When rhombohedral Ba₄PdO₆ (space group R3̄c, #167) (+1.6% biaxial strain in the (10-10) plane) is calculated with PBE, the volume is 18 Å³/atom.